Relaxed structures from a DFT study of Cu substituting for Si at the coincidence interface of B20 CoSi(001) with Ta-terminated WC-type TaN(0001)

They can include metastable forms and reference structures, such as a clean host or a free molecule. Learned potentials proposed many of the starting structures, and made any amorphous part.

A slab (Co80CuN63Si79Ta84, net moment 1 μB), relaxed in r2SCAN with the first 74 atoms held:
307
Lattice="8.7644 0 0 -4.3822 17.5288 0 0 0 33.45" pbc="T T F"
N 7.292 2.448 13.733
N 1.429 2.474 13.706
N 4.379 2.505 13.719
N -0.018 4.941 13.67
N 2.913 4.954 13.697
N 5.825 4.983 13.695
N -1.473 7.415 13.727
N 1.437 7.44 13.696
N 0.001 9.927 13.716
N 5.828 0.007 13.765
N 4.38 7.473 13.751
N 2.921 9.933 13.775
N 5.842 9.959 13.778
N -1.463 12.439 13.833
N 1.44 12.474 13.785
N 0.008 15.025 13.794
N -1.473 17.503 13.765
N 4.363 17.49 13.776
N 4.381 12.469 13.867
N -2.93 14.991 13.857
N 2.909 14.967 13.851
Ta 2.89 1.722 15.095
Ta 7.297 4.138 15.067
Ta 2.886 6.648 15.109
Ta -1.422 9.074 15.103
Ta 0.023 1.628 15.238
Ta 1.437 4.118 15.25
Ta 4.364 4.226 15.189
Ta 0.008 6.552 15.202
Ta 2.894 11.606 15.223
Ta -1.439 14.159 15.224
Ta -0.01 16.723 15.237
Ta 2.881 16.682 15.194
Ta 5.803 1.726 15.277
Ta 5.821 6.644 15.283
Ta 1.441 9.048 15.258
Ta 4.381 9.159 15.267
Ta 0.008 11.543 15.253
Ta 1.414 14.095 15.29
Ta 5.857 11.592 15.386
Ta 4.412 14.145 15.418
Ta -2.922 16.674 15.365
Co 3.571 2.941 17.19
Co 7.95 3.071 17.195
Co 3.635 7.631 17.232
Co -0.873 7.708 17.216
Si 7.155 0.812 17.318
Si 2.756 5.24 17.264
Si 7.116 5.425 17.272
Si 2.671 0.666 17.35
Si 2.774 9.882 17.358
Si -1.777 9.964 17.398
Co 3.743 12.031 17.443
Co -0.918 12.128 17.419
Co -0.904 16.055 17.429
Co 3.705 16.214 17.409
Si 2.769 14.113 17.507
Si 1.381 12.011 17.594
Si -1.949 14.087 17.613
Si 1.373 16.198 17.593
Si 1.377 7.549 17.685
Si 1.378 2.992 17.815
Si 5.741 3.105 17.772
Co 0.522 5.383 17.993
Co 4.878 5.384 18.036
Si 5.742 7.591 17.963
Co 0.504 9.844 18.002
Co 4.888 0.867 18.053
Co 0.491 0.895 18.177
Co 0.541 14.1 18.211
Si -3.023 16.18 18.212
Co 4.858 9.792 18.264
Si 5.747 11.91 18.281
Co 4.791 14.097 18.467
Ta -0.011 1.605 6.521
Ta 2.911 1.606 6.519
Ta 5.832 1.606 6.52
Ta 1.45 4.12 6.5
Ta 4.372 4.12 6.501
Ta 7.293 4.12 6.5
Ta -0.01 6.638 6.503
Ta 2.912 6.638 6.505
Ta 5.832 6.639 6.506
Ta -1.471 9.15 6.527
Ta 1.452 9.15 6.526
Ta 4.373 9.15 6.531
Ta -0.01 16.633 6.549
Ta -0.009 11.65 6.553
Ta 2.914 11.65 6.557
Ta 5.833 11.65 6.559
Ta -1.471 14.141 6.567
Ta 1.452 14.141 6.565
Ta 4.373 14.141 6.571
Ta -2.932 16.632 6.553
Ta 2.912 16.632 6.551
N 1.449 2.449 7.983
N 4.372 2.449 7.983
N 7.293 2.448 7.983
N -0.011 4.961 7.968
N 2.911 4.962 7.969
N 5.832 4.962 7.97
N -1.471 7.473 7.981
N 1.451 7.473 7.98
N 4.373 7.474 7.984
N -0.009 9.979 8.008
N 2.914 9.98 8.012
N 5.833 9.98 8.014
N -1.471 12.477 8.037
N 1.453 12.477 8.035
N 4.374 12.478 8.041
N -2.932 14.971 8.042
N -0.01 14.971 8.037
N 2.914 14.971 8.04
N -1.472 17.47 8.013
N 1.451 17.47 8.013
N 4.372 17.469 8.015
Ta -0.011 1.618 9.41
Ta 2.91 1.619 9.406
Ta 5.832 1.619 9.409
Ta 1.45 4.126 9.386
Ta 4.371 4.127 9.386
Ta 7.293 4.126 9.384
Ta -0.01 6.635 9.389
Ta 2.912 6.636 9.391
Ta 5.832 6.636 9.394
Ta -1.47 9.142 9.415
Ta 1.452 9.142 9.416
Ta 4.373 9.143 9.423
Ta -0.009 11.644 9.446
Ta -2.932 16.642 9.449
Ta -0.01 16.644 9.441
Ta 2.912 16.643 9.445
Ta 2.914 11.645 9.453
Ta 5.834 11.645 9.458
Ta -1.471 14.144 9.464
Ta 1.452 14.144 9.46
Ta 4.374 14.143 9.473
N 7.291 2.449 10.849
N 1.445 2.458 10.848
N 4.374 2.459 10.848
N -0.008 4.959 10.83
N 2.909 4.96 10.833
N 5.829 4.967 10.833
N -1.474 7.462 10.847
N 1.449 7.468 10.844
N 4.375 7.471 10.854
N -0.005 9.97 10.874
N 2.915 9.971 10.885
N 5.831 9.977 10.888
N -1.473 12.474 10.918
N 1.454 12.477 10.909
N 4.378 12.478 10.93
N -2.933 14.976 10.931
N -0.009 14.978 10.913
N 2.916 14.972 10.923
N -1.475 17.476 10.885
N 1.45 17.483 10.885
N 4.374 17.475 10.892
Ta -0.015 1.62 12.31
Ta 2.909 1.627 12.287
Ta 5.83 1.631 12.315
Ta 1.448 4.129 12.283
Ta 4.371 4.137 12.278
Ta 7.288 4.126 12.259
Ta -0.012 6.624 12.279
Ta 2.912 6.63 12.274
Ta 5.829 6.634 12.3
Ta -1.472 9.128 12.297
Ta 1.456 9.131 12.315
Ta 4.377 9.137 12.333
Ta -0.007 11.636 12.345
Ta 2.91 16.648 12.345
Ta -0.01 16.66 12.341
Ta 2.917 11.637 12.357
Ta 5.835 11.64 12.387
Ta -1.467 14.144 12.375
Ta 1.453 14.145 12.37
Ta 4.375 14.142 12.411
Ta -2.934 16.648 12.371
Co 2.653 4.354 19.346
Co 7.028 4.377 19.321
Si 3.554 2.196 19.44
Si 7.91 2.222 19.435
Si 3.535 6.639 19.413
Si -0.827 6.655 19.397
Co -1.704 8.825 19.433
Co 2.611 8.777 19.383
Co 2.619 17.486 19.43
Si -0.801 11.051 19.536
Co -1.683 17.503 19.518
Si 3.517 11.028 19.578
Co 2.609 13.117 19.559
Si -0.812 15.353 19.626
Si 3.489 15.407 19.646
Co -1.708 13.167 19.66
Si 0.514 4.414 20.173
Si 4.903 4.423 20.192
Si 0.511 8.825 20.214
Si 0.512 0.043 20.34
Si 4.908 0.025 20.295
Co 1.411 2.173 20.328
Co 5.784 2.159 20.304
Co 1.396 6.55 20.291
Co 5.795 6.569 20.282
Si 4.908 8.812 20.307
Co 1.4 10.928 20.426
Si 0.52 13.178 20.37
Co 5.798 10.95 20.455
Si 4.899 13.186 20.495
Co -2.974 15.34 20.511
Co 1.389 15.303 20.489
Co 3.608 3.115 21.581
Co 7.963 3.115 21.564
Si 2.716 5.238 21.614
Si 7.093 5.242 21.61
Co -0.773 7.481 21.575
Co 3.586 7.475 21.582
Si 2.72 0.882 21.708
Si 7.076 0.875 21.704
Si -1.648 9.619 21.701
Si 2.709 9.597 21.704
Co -0.77 11.871 21.733
Co 3.56 11.852 21.724
Co -0.767 16.274 21.74
Co 3.568 16.281 21.724
Si -1.664 14.027 21.823
Si 2.708 14.011 21.801
Si 1.337 3.063 22.448
Si 5.726 3.056 22.459
Co 0.468 5.298 22.487
Co 4.851 5.293 22.496
Si 1.352 7.427 22.458
Si 5.729 7.42 22.457
Co 0.464 0.928 22.566
Co 4.853 0.913 22.593
Co 0.468 9.653 22.57
Co 4.851 9.659 22.579
Si 1.347 11.791 22.576
Si 5.727 11.802 22.587
Si -3.057 16.218 22.588
Si 1.34 16.215 22.594
Co 0.471 14.05 22.671
Co 4.843 14.052 22.666
Co 2.652 4.368 23.77
Co 7.04 4.374 23.776
Co -1.727 8.719 23.811
Co 2.655 8.726 23.834
Co 2.659 -0.001 23.863
Si 3.55 2.245 23.891
Si 7.922 2.242 23.886
Si -0.831 6.595 23.868
Si 3.548 6.6 23.868
Co -1.724 13.114 23.917
Co 2.644 13.12 23.918
Co 2.65 17.523 23.893
Si -0.834 10.958 23.956
Si 3.544 10.96 23.965
Si -0.835 15.389 23.998
Si 3.541 15.382 23.991
Si 0.533 0.086 24.745
Co 1.416 2.222 24.709
Co 5.796 2.219 24.713
Si 0.527 4.431 24.673
Si 4.915 4.44 24.671
Co 1.412 6.569 24.691
Co 5.795 6.58 24.69
Si 0.535 8.784 24.715
Si 4.917 8.793 24.721
Si 4.932 0.049 24.831
Co 1.406 10.935 24.777
Co 5.8 10.935 24.772
Si 0.521 13.143 24.772
Si 4.909 13.183 24.796
Co -2.964 15.341 24.792
Co 1.394 15.306 24.794
Co 7.928 3.15 25.977
Co 3.547 3.174 25.972
Co -0.832 7.5 25.982
Co 3.553 7.5 25.986
Co 3.661 16.308 26.047
Co -0.835 11.861 26.065
Co 3.549 11.879 26.06
Co -0.861 16.286 26.07
Si 7.056 5.287 26.241
Si 2.688 0.931 26.286
Si 7.062 0.894 26.298
Si 2.67 5.291 26.251
Si -1.706 9.626 26.307
Si 2.68 9.628 26.29
Si -1.699 14.04 26.329
Si 2.704 14.077 26.309
Co 0.482 5.335 26.811
Co 4.867 5.353 26.805
Co 0.506 1 26.866
Co 4.848 1.085 26.893
Si 1.311 3.156 26.867
Si 5.705 3.194 26.862
Si 1.315 7.482 26.875
Si 5.696 7.494 26.881
Co 0.489 9.681 26.861
Co 4.871 9.694 26.874
Si 1.323 11.866 26.927
Si 5.685 11.871 26.946
Co 0.486 14.084 26.855
Co 4.889 14.111 26.915
Si -3.019 16.315 26.941
Cu 1.422 16.386 27.002

A slab (Co80CuN63Si79Ta84, net moment 0.4 μB), relaxed in r2SCAN with the first 74 atoms held:
307
Lattice="8.7644 0 0 -4.3822 17.5288 0 0 0 33.45" pbc="T T F"
N 7.292 2.448 13.733
N 1.429 2.474 13.706
N 4.379 2.505 13.719
N -0.018 4.941 13.67
N 2.913 4.954 13.697
N 5.825 4.983 13.695
N -1.473 7.415 13.727
N 1.437 7.44 13.696
N 0.001 9.927 13.716
N 5.828 0.007 13.765
N 4.38 7.473 13.751
N 2.921 9.933 13.775
N 5.842 9.959 13.778
N -1.463 12.439 13.833
N 1.44 12.474 13.785
N 0.008 15.025 13.794
N -1.473 17.503 13.765
N 4.363 17.49 13.776
N 4.381 12.469 13.867
N -2.93 14.991 13.857
N 2.909 14.967 13.851
Ta 2.89 1.722 15.095
Ta 7.297 4.138 15.067
Ta 2.886 6.648 15.109
Ta -1.422 9.074 15.103
Ta 0.023 1.628 15.238
Ta 1.437 4.118 15.25
Ta 4.364 4.226 15.189
Ta 0.008 6.552 15.202
Ta 2.894 11.606 15.223
Ta -1.439 14.159 15.224
Ta -0.01 16.723 15.237
Ta 2.881 16.682 15.194
Ta 5.803 1.726 15.277
Ta 5.821 6.644 15.283
Ta 1.441 9.048 15.258
Ta 4.381 9.159 15.267
Ta 0.008 11.543 15.253
Ta 1.414 14.095 15.29
Ta 5.857 11.592 15.386
Ta 4.412 14.145 15.418
Ta -2.922 16.674 15.365
Co 3.571 2.941 17.19
Co 7.95 3.071 17.195
Co 3.635 7.631 17.232
Co -0.873 7.708 17.216
Si 7.155 0.812 17.318
Si 2.756 5.24 17.264
Si 7.116 5.425 17.272
Si 2.671 0.666 17.35
Si 2.774 9.882 17.358
Si -1.777 9.964 17.398
Co 3.743 12.031 17.443
Co -0.918 12.128 17.419
Co -0.904 16.055 17.429
Co 3.705 16.214 17.409
Si 2.769 14.113 17.507
Si 1.381 12.011 17.594
Si -1.949 14.087 17.613
Si 1.373 16.198 17.593
Si 1.377 7.549 17.685
Si 1.378 2.992 17.815
Si 5.741 3.105 17.772
Co 0.522 5.383 17.993
Co 4.878 5.384 18.036
Si 5.742 7.591 17.963
Co 0.504 9.844 18.002
Co 4.888 0.867 18.053
Co 0.491 0.895 18.177
Co 0.541 14.1 18.211
Si -3.023 16.18 18.212
Co 4.858 9.792 18.264
Si 5.747 11.91 18.281
Co 4.791 14.097 18.467
Ta -0.011 1.605 6.521
Ta 2.911 1.605 6.519
Ta 5.832 1.606 6.52
Ta 1.45 4.12 6.5
Ta 4.372 4.12 6.501
Ta 7.293 4.12 6.5
Ta -0.01 6.638 6.503
Ta 2.912 6.639 6.505
Ta 5.832 6.639 6.506
Ta 1.452 9.15 6.526
Ta -1.471 9.15 6.527
Ta 4.373 9.15 6.531
Ta -0.01 16.633 6.549
Ta 5.833 11.65 6.559
Ta -0.009 11.65 6.553
Ta 2.914 11.65 6.557
Ta -1.471 14.141 6.567
Ta 1.452 14.141 6.565
Ta 4.373 14.141 6.571
Ta -2.932 16.632 6.553
Ta 2.912 16.632 6.551
N 1.449 2.449 7.983
N 4.372 2.449 7.983
N 7.293 2.448 7.983
N -0.011 4.961 7.968
N 2.911 4.962 7.969
N 5.832 4.962 7.97
N -1.471 7.473 7.981
N 1.451 7.473 7.981
N 4.373 7.474 7.984
N -0.009 9.979 8.008
N 2.914 9.98 8.012
N 5.833 9.98 8.014
N -1.471 12.477 8.037
N 1.453 12.477 8.035
N 4.374 12.478 8.041
N -2.932 14.971 8.042
N -0.01 14.971 8.037
N 2.914 14.971 8.04
N -1.473 17.47 8.013
N 1.451 17.47 8.013
N 4.372 17.469 8.015
Ta -0.011 1.618 9.41
Ta 2.91 1.619 9.406
Ta 5.832 1.619 9.409
Ta 1.45 4.126 9.386
Ta 4.371 4.127 9.386
Ta 7.293 4.126 9.384
Ta -0.01 6.635 9.389
Ta 2.912 6.636 9.391
Ta 5.832 6.636 9.394
Ta -1.47 9.142 9.415
Ta 1.452 9.142 9.416
Ta 4.373 9.143 9.423
Ta -0.009 11.644 9.446
Ta -2.932 16.642 9.449
Ta -0.01 16.644 9.441
Ta 2.912 16.643 9.445
Ta 2.914 11.645 9.453
Ta 5.834 11.645 9.458
Ta -1.471 14.144 9.465
Ta 1.453 14.144 9.46
Ta 4.374 14.143 9.473
N 7.291 2.449 10.849
N 1.445 2.458 10.848
N 4.374 2.459 10.848
N -0.008 4.959 10.83
N 2.909 4.96 10.833
N 5.829 4.967 10.833
N -1.473 7.462 10.847
N 1.449 7.468 10.844
N 4.375 7.471 10.854
N -0.005 9.97 10.874
N 2.915 9.971 10.885
N 5.831 9.977 10.888
N -1.473 12.474 10.918
N 1.454 12.477 10.909
N 4.378 12.478 10.93
N -2.933 14.976 10.931
N -0.009 14.978 10.913
N 2.916 14.972 10.923
N -1.475 17.475 10.885
N 1.45 17.483 10.885
N 4.374 17.475 10.892
Ta -0.015 1.62 12.31
Ta 2.909 1.627 12.287
Ta 5.83 1.631 12.315
Ta 1.448 4.129 12.283
Ta 4.371 4.137 12.278
Ta 7.288 4.126 12.259
Ta -0.012 6.624 12.279
Ta 2.912 6.63 12.274
Ta 5.829 6.634 12.3
Ta -1.472 9.128 12.297
Ta 1.455 9.131 12.315
Ta 4.377 9.137 12.333
Ta -0.007 11.636 12.345
Ta 2.91 16.648 12.345
Ta -0.01 16.66 12.341
Ta 2.917 11.637 12.356
Ta 5.835 11.64 12.387
Ta -1.467 14.144 12.375
Ta 1.453 14.145 12.37
Ta 4.375 14.142 12.411
Ta -2.934 16.648 12.371
Co 2.648 4.357 19.347
Co 7.024 4.381 19.32
Si 3.549 2.194 19.442
Si 7.905 2.224 19.433
Si 3.529 6.638 19.413
Si -0.831 6.655 19.398
Co -1.705 8.824 19.433
Co 2.606 8.776 19.383
Co 2.603 17.484 19.421
Si -0.8 11.051 19.536
Co -1.682 17.497 19.524
Si 3.514 11.028 19.577
Co 2.606 13.118 19.561
Si -0.805 15.354 19.633
Si 3.475 15.401 19.631
Co -1.708 13.169 19.654
Si 0.508 4.415 20.174
Si 4.896 4.425 20.193
Si 0.507 8.825 20.217
Si 4.907 0.029 20.307
Si 0.519 0.056 20.332
Co 1.404 2.18 20.326
Co 5.779 2.167 20.297
Co 1.39 6.55 20.294
Co 5.789 6.571 20.283
Si 4.905 8.81 20.307
Co 1.401 10.927 20.425
Si 0.524 13.18 20.382
Co 5.8 10.941 20.453
Si 4.901 13.174 20.49
Co -2.963 15.337 20.515
Co 1.394 15.297 20.509
Co 3.591 3.118 21.578
Co 7.953 3.123 21.561
Si 2.704 5.238 21.618
Si 7.084 5.247 21.611
Co -0.778 7.482 21.58
Co 3.58 7.477 21.582
Co 3.57 16.325 21.644
Si 2.693 0.872 21.713
Si 7.059 0.888 21.706
Si -1.65 9.617 21.705
Si 2.704 9.596 21.709
Co 3.554 11.844 21.718
Co -0.772 11.866 21.731
Co -0.754 16.28 21.748
Si -1.658 14.018 21.827
Si 2.743 14.049 21.865
Si 1.322 3.06 22.451
Si 5.709 3.066 22.452
Co 0.456 5.301 22.491
Co 4.84 5.298 22.498
Si 1.345 7.427 22.464
Si 5.721 7.419 22.462
Co 0.446 0.928 22.57
Co 4.825 0.932 22.588
Co 0.462 9.652 22.577
Co 4.851 9.659 22.583
Si 1.337 11.789 22.575
Si 5.732 11.8 22.588
Co 4.905 13.984 22.616
Si -3.135 16.178 22.636
Si 1.398 16.203 22.638
Co 0.467 14.055 22.681
Co 2.631 4.372 23.777
Co 7.021 4.377 23.776
Co -1.736 8.719 23.814
Co 2.649 8.725 23.84
Co 6.987 0.105 23.906
Si 3.51 2.25 23.886
Si 7.904 2.255 23.889
Si -0.841 6.594 23.875
Si 3.537 6.599 23.874
Co -1.719 13.11 23.936
Co 2.616 13.056 23.914
Co -1.761 17.521 23.863
Si 3.54 10.95 23.967
Si -0.834 10.966 23.964
Si -0.842 15.395 23.993
Cu 3.536 15.389 23.967
Si 0.443 0.002 24.745
Co 1.381 2.202 24.705
Co 5.756 2.237 24.718
Si 0.512 4.431 24.677
Si 4.893 4.442 24.679
Co 1.4 6.57 24.697
Co 5.783 6.575 24.701
Si 0.529 8.786 24.725
Si 4.91 8.792 24.729
Si 4.876 0.08 24.768
Co 1.398 10.93 24.794
Co 5.8 10.932 24.776
Si 0.526 13.185 24.814
Si 4.866 13.242 24.771
Co -2.904 15.341 24.84
Co 1.316 15.376 24.844
Co 3.522 3.164 25.975
Co 7.904 3.167 25.981
Co -0.841 7.5 25.987
Co 3.545 7.497 25.992
Co -0.834 11.865 26.071
Co 3.547 11.872 26.051
Co -0.864 16.326 26.097
Si 2.704 14.071 26.194
Co 3.477 16.339 26.186
Si 2.636 0.942 26.285
Si 7.02 0.955 26.293
Si 2.654 5.286 26.256
Si 7.036 5.289 26.259
Si -1.707 9.629 26.31
Si 2.677 9.628 26.296
Si -1.69 14.028 26.334
Co 0.468 5.338 26.817
Co 4.849 5.344 26.822
Co 0.454 0.998 26.855
Co 4.824 1.017 26.875
Si 1.287 3.15 26.864
Si 5.665 3.164 26.878
Si 1.305 7.483 26.883
Si 5.685 7.49 26.89
Co 0.487 9.685 26.873
Co 4.87 9.695 26.876
Si 1.326 11.885 26.942
Si 5.677 11.887 26.929
Co 0.496 14.101 26.933
Co 4.87 14.111 26.915
Si -3.113 16.327 26.944
Si 1.26 16.337 26.976

A slab (Co80CuN63Si79Ta84, net moment 5.3 μB), relaxed in r2SCAN with the first 74 atoms held:
307
Lattice="8.7644 0 0 -4.3822 17.5288 0 0 0 33.45" pbc="T T F"
N 7.292 2.448 13.733
N 1.429 2.474 13.706
N 4.379 2.505 13.719
N -0.018 4.941 13.67
N 2.913 4.954 13.697
N 5.825 4.983 13.695
N -1.473 7.415 13.727
N 1.437 7.44 13.696
N 0.001 9.927 13.716
N 5.828 0.007 13.765
N 4.38 7.473 13.751
N 2.921 9.933 13.775
N 5.842 9.959 13.778
N -1.463 12.439 13.833
N 1.44 12.474 13.785
N 0.008 15.025 13.794
N -1.473 17.503 13.765
N 4.363 17.49 13.776
N 4.381 12.469 13.867
N -2.93 14.991 13.857
N 2.909 14.967 13.851
Ta 2.89 1.722 15.095
Ta 7.297 4.138 15.067
Ta 2.886 6.648 15.109
Ta -1.422 9.074 15.103
Ta 0.023 1.628 15.238
Ta 1.437 4.118 15.25
Ta 4.364 4.226 15.189
Ta 0.008 6.552 15.202
Ta 2.894 11.606 15.223
Ta -1.439 14.159 15.224
Ta -0.01 16.723 15.237
Ta 2.881 16.682 15.194
Ta 5.803 1.726 15.277
Ta 5.821 6.644 15.283
Ta 1.441 9.048 15.258
Ta 4.381 9.159 15.267
Ta 0.008 11.543 15.253
Ta 1.414 14.095 15.29
Ta 5.857 11.592 15.386
Ta 4.412 14.145 15.418
Ta -2.922 16.674 15.365
Co 3.571 2.941 17.19
Co 7.95 3.071 17.195
Co 3.635 7.631 17.232
Co -0.873 7.708 17.216
Si 7.155 0.812 17.318
Si 2.756 5.24 17.264
Si 7.116 5.425 17.272
Si 2.671 0.666 17.35
Si 2.774 9.882 17.358
Si -1.777 9.964 17.398
Co 3.743 12.031 17.443
Co -0.918 12.128 17.419
Co -0.904 16.055 17.429
Co 3.705 16.214 17.409
Si 2.769 14.113 17.507
Si 1.381 12.011 17.594
Si -1.949 14.087 17.613
Si 1.373 16.198 17.593
Si 1.377 7.549 17.685
Si 1.378 2.992 17.815
Si 5.741 3.105 17.772
Co 0.522 5.383 17.993
Co 4.878 5.384 18.036
Si 5.742 7.591 17.963
Co 0.504 9.844 18.002
Co 4.888 0.867 18.053
Co 0.491 0.895 18.177
Co 0.541 14.1 18.211
Si -3.023 16.18 18.212
Co 4.858 9.792 18.264
Si 5.747 11.91 18.281
Co 4.791 14.097 18.467
Ta -0.011 1.605 6.521
Ta 2.911 1.606 6.519
Ta 5.832 1.606 6.52
Ta 1.45 4.12 6.5
Ta 4.372 4.12 6.501
Ta 7.293 4.12 6.5
Ta -0.01 6.638 6.503
Ta 2.912 6.638 6.505
Ta 5.832 6.639 6.506
Ta 1.452 9.15 6.526
Ta -1.471 9.15 6.527
Ta 4.373 9.15 6.531
Ta -0.01 16.633 6.549
Ta 5.833 11.65 6.559
Ta -0.009 11.65 6.553
Ta 2.914 11.65 6.557
Ta -1.471 14.141 6.567
Ta 1.452 14.141 6.565
Ta 4.373 14.141 6.571
Ta -2.932 16.632 6.553
Ta 2.912 16.632 6.551
N 1.449 2.449 7.983
N 4.372 2.449 7.983
N 7.293 2.448 7.983
N -0.011 4.961 7.968
N 2.911 4.962 7.969
N 5.832 4.963 7.97
N -1.471 7.473 7.981
N 1.451 7.473 7.98
N 4.373 7.474 7.984
N -0.009 9.979 8.008
N 2.914 9.98 8.012
N 5.833 9.98 8.014
N -1.471 12.477 8.037
N 1.453 12.477 8.035
N 4.374 12.478 8.041
N -2.932 14.971 8.042
N -0.01 14.971 8.037
N 2.914 14.971 8.04
N -1.472 17.47 8.013
N 1.451 17.47 8.013
N 4.372 17.469 8.015
Ta -0.011 1.618 9.41
Ta 2.91 1.619 9.406
Ta 5.832 1.619 9.409
Ta 1.45 4.126 9.386
Ta 4.371 4.127 9.386
Ta 7.293 4.126 9.384
Ta -0.01 6.635 9.389
Ta 2.912 6.636 9.391
Ta 5.832 6.636 9.394
Ta -1.47 9.142 9.415
Ta 1.452 9.142 9.416
Ta 4.373 9.143 9.423
Ta -0.009 11.644 9.446
Ta -2.932 16.642 9.449
Ta -0.01 16.644 9.441
Ta 2.912 16.642 9.445
Ta 2.914 11.645 9.453
Ta 5.834 11.645 9.458
Ta -1.471 14.144 9.464
Ta 1.452 14.144 9.46
Ta 4.374 14.143 9.473
N 7.291 2.449 10.849
N 1.445 2.458 10.848
N 4.374 2.459 10.848
N -0.008 4.959 10.83
N 2.909 4.96 10.833
N 5.829 4.967 10.833
N -1.474 7.461 10.847
N 1.449 7.468 10.844
N 4.375 7.471 10.854
N -0.005 9.97 10.874
N 2.915 9.971 10.885
N 5.831 9.977 10.888
N -1.473 12.474 10.918
N 1.454 12.477 10.909
N 4.378 12.478 10.93
N -2.933 14.976 10.931
N -0.009 14.978 10.913
N 2.916 14.972 10.923
N -1.475 17.475 10.885
N 1.45 17.483 10.885
N 4.374 17.475 10.892
Ta -0.015 1.62 12.309
Ta 2.909 1.627 12.287
Ta 5.83 1.63 12.315
Ta 1.448 4.129 12.283
Ta 4.371 4.137 12.278
Ta 7.288 4.126 12.259
Ta -0.012 6.624 12.279
Ta 2.912 6.63 12.274
Ta 5.829 6.634 12.3
Ta -1.472 9.128 12.297
Ta 1.456 9.131 12.315
Ta 4.377 9.137 12.333
Ta -0.007 11.636 12.345
Ta 2.91 16.648 12.345
Ta -0.01 16.66 12.341
Ta 2.917 11.637 12.357
Ta 5.835 11.64 12.387
Ta -1.467 14.144 12.375
Ta 1.453 14.145 12.37
Ta 4.375 14.142 12.411
Ta -2.934 16.648 12.371
Co 2.655 4.359 19.348
Co 7.027 4.38 19.32
Si 3.553 2.198 19.437
Si 7.912 2.228 19.432
Si 3.533 6.64 19.416
Si -0.828 6.658 19.399
Co -1.709 8.832 19.44
Co 2.61 8.776 19.387
Co 2.616 17.487 19.43
Si -0.801 11.049 19.543
Co -1.681 17.491 19.518
Si 3.509 11.026 19.585
Co 2.614 13.114 19.557
Si -0.798 15.348 19.627
Si 3.475 15.401 19.634
Co -1.714 13.164 19.661
Si 0.515 4.414 20.171
Si 4.902 4.425 20.191
Si 0.509 8.827 20.216
Si 4.912 0.021 20.294
Si 0.516 0.059 20.333
Co 1.415 2.174 20.324
Co 5.784 2.163 20.293
Co 1.393 6.551 20.303
Co 5.794 6.57 20.286
Si 4.905 8.816 20.313
Co 1.396 10.919 20.439
Si 0.527 13.174 20.37
Co 5.784 10.955 20.492
Si 4.89 13.182 20.487
Co -2.976 15.347 20.514
Co 1.395 15.303 20.492
Co 3.607 3.114 21.577
Co 7.963 3.116 21.561
Si 2.717 5.237 21.617
Si 7.093 5.24 21.61
Co -0.767 7.485 21.586
Co 3.591 7.48 21.592
Si 2.718 0.88 21.703
Si 7.081 0.878 21.692
Si -1.648 9.628 21.716
Si 2.71 9.601 21.723
Co -0.767 11.875 21.735
Co -0.772 16.271 21.729
Co 3.604 16.286 21.705
Co 3.585 11.848 21.753
Si -1.662 14.021 21.823
Si 2.704 14.004 21.8
Si 1.337 3.058 22.446
Si 5.729 3.057 22.449
Co 0.47 5.295 22.488
Co 4.85 5.285 22.499
Si 1.357 7.423 22.473
Si 5.724 7.407 22.465
Co 0.454 0.918 22.578
Co 4.863 0.918 22.566
Co 0.466 9.633 22.591
Co 4.848 9.673 22.609
Si 1.337 11.765 22.588
Co 4.844 14.103 22.584
Si -3.041 16.229 22.605
Si 1.345 16.205 22.581
Si 5.716 11.845 22.669
Co 0.472 14.056 22.67
Co 2.652 4.358 23.773
Co 7.039 4.364 23.776
Co -1.731 8.692 23.803
Co 2.666 8.723 23.849
Co 2.677 0.021 23.866
Si 3.551 2.243 23.88
Si 7.925 2.241 23.883
Si -0.828 6.577 23.877
Si 3.55 6.589 23.877
Co -1.642 13.127 23.917
Co 2.579 13.098 23.896
Co 2.673 17.495 23.864
Si -0.82 10.961 23.962
Si 3.598 15.305 24.045
Si -0.843 15.384 23.985
Si 3.587 11.017 24.05
Si 4.92 0.061 24.748
Co 1.414 2.209 24.704
Co 5.801 2.205 24.705
Si 0.531 4.422 24.677
Si 4.916 4.42 24.677
Co 1.417 6.553 24.699
Co 5.795 6.555 24.702
Si 0.542 8.771 24.735
Si 4.914 8.76 24.742
Si 0.527 0.057 24.759
Co 5.854 10.831 24.789
Co 1.406 10.917 24.805
Cu 4.888 13.132 24.797
Si 0.521 13.163 24.822
Co 1.429 15.328 24.796
Co -2.949 15.434 24.805
Co 3.55 3.143 25.975
Co 7.932 3.143 25.976
Co -0.829 7.47 25.985
Co 3.548 7.466 26.002
Co -0.848 11.841 26.08
Co -0.817 16.312 26.061
Co 3.536 16.304 26.087
Co 3.448 11.803 26.188
Si -1.734 14.017 26.238
Si 2.676 0.929 26.29
Si 7.056 0.927 26.29
Si 2.672 5.264 26.262
Si 7.054 5.263 26.259
Si -1.7 9.588 26.32
Si 2.675 9.598 26.335
Si 2.729 14.011 26.296
Co 0.485 5.318 26.82
Co 4.87 5.312 26.82
Co 0.483 0.994 26.863
Co 4.871 0.981 26.858
Si 1.312 3.142 26.869
Si 5.695 3.133 26.871
Si 1.314 7.461 26.89
Si 5.691 7.459 26.893
Co 0.474 9.655 26.883
Co 4.882 9.659 26.887
Si 5.632 11.902 26.869
Co 0.478 14.094 26.91
Si 1.308 16.292 26.95
Si 1.273 11.854 26.981
Co 4.885 14.169 27.045
Si -3.063 16.337 26.955
